Computed values

crystal, system, theory, remark, result
the reaction SiBr2I2* → SiBrI2* + Br* on Si-terminated HfSi(210) (axes b < c < a), -, RPBE//rev-vdW-DF2, an adsorbate has partly split; it probably has a faster way to split, forward activation barrier from the adsorbed reactant 0.21 eV
melt-quenched amorphous InGaZnO4 (quench rate 3 K/ps), "In atom (bonded to 6 O; to 7 O without the defect; 3.11 Å from the defect) at an O vacancy (charge 0; the missing O was bonded to 2 In and 1 Ga; nearest metals In at 1.4 Å, In at 2.3 Å, Ga at 2.4 Å, In at 3.1 Å and Zn at 3.2 Å)", r²SCAN, not checked against measurements; a learned potential made the glass; with the core hole its sign may differ, initial-state ΔBE(In 1s) vs. the In mean in the defect-free film 0.46 eV; defect-induced initial-state shift in the In 1s binding energy of the same atom -0.02 eV